Crystal	Symmetry	Functional	Remark	E<sub>mix</sub> (ref. BaAuSn and SrAuSn, both P63/mmc) [meV/atom]
BaSr<sub>3</sub>Au<sub>4</sub>Sn<sub>4</sub>	#12	PBEsol	doubtful: the cell and its end members may not have kept one structure	-2.353